Calculated properties

Ru₃TiB (#221) by r2SCAN meta-GGA => density 9.18 g/cc, decomposition energy ΔE_d (compound minus competing phases) 176 meV/atom, cohesive energy of the solid 6.29 eV atom⁻¹, total DOS at the Fermi energy 0.41 per eV per atom
PbCsClF₂ (#99) by r2SCAN meta-GGA => density 4.95 g/cc, decomposition energy ΔE_d (compound minus competing phases) 50 meV/atom, cohesive energy of the solid 3.69 eV atom⁻¹
Cd₅Ir (#189) by r2SCAN meta-GGA => density 11.00 g/cc, cohesive energy of the solid 2.03 eV atom⁻¹, total DOS at the Fermi energy 0.404 per eV per atom
AlBe₃Pd₂Rh₂ (#123) by r2SCAN meta-GGA => density 8.44 g/cc, decomposition energy ΔE_d (compound minus competing phases) 79 meV/atom, cohesive energy of the solid 4.97 eV atom⁻¹, total DOS at the Fermi energy 0.25 per eV per atom
AuPdW (#62) by r2SCAN meta-GGA => density 17.27 g/cc, decomposition energy ΔE_d (compound minus competing phases) 270 meV/atom, cohesive energy of the solid 4.97 eV atom⁻¹, total DOS at the Fermi energy 0.32 per eV per atom
Li2Si6O13 (Cc) by r2SCAN+rVV10 => density 2.28 g/cc, decomposition energy ΔE_d (compound minus competing phases) 32 meV/atom, cohesive energy of the solid 6.23 eV atom⁻¹
Ba₂GeC₃H₂ (#166) by r2SCAN meta-GGA => density 4.40 g/cc, decomposition energy ΔE_d (compound minus competing phases) 27 meV/atom, cohesive energy of the solid 4.83 eV atom⁻¹, total DOS at the Fermi energy 0.17 per eV per atom
NiLi₂F₆ (#149) by r2SCAN+U => density 3.44 g/cc, decomposition energy ΔE_d (compound minus competing phases) 19 meV/atom